MgTa2O6 (magnesium tantalate) in P4_2/mnm, at 12 GPa
functional: PBEsol
electron band mass: 1.30 m_e

La2MoO6 in P-31m
functional: PBEsol
electron band mass: 0.82 m_e

ZnSiAs2 (zinc silicon arsenide) in I-42d, in the CdSiAs2 lattice
functional: PBEsol
remark: doubtful: the gap is so narrow that the bands may be inverted
electron band mass: 0.03 m_e

ordered Mg0.375Cd0.625O in Pm
functional: PBEsol
electron band mass: 0.16 m_e

Al3GaO6 in Cm
functional: PBE+D3(BJ)
electron band mass: 0.37 m_e

ordered Zn3Ga0.5Al1.5O6 in Cm, +2% equibiaxial strain in (001)
functional: PBEsol
electron band mass: 0.24 m_e

nitratine (sodium nitrate)
functional: r²SCAN
electron band mass: 2.60 m_e

In3GaSe4 in P3m1
functional: r2SCAN+D4
electron band mass: 0.11 m_e

GaAl5P3As3 in P3m1, -1% biaxial strain in the (0001) plane
functional: LDA
electron band mass: 0.33 m_e

ordered Ge1.5Si1.5N4 in Pm
functional: r²SCAN
electron band mass: 0.36 m_e

YSc2InN4 in I-4m2
functional: PBEsol
electron band mass: 0.28 m_e

W4Se5Te3 in P3m1, -3.6% biaxial strain in the (0001) plane
functional: LDA
electron band mass: 0.37 m_e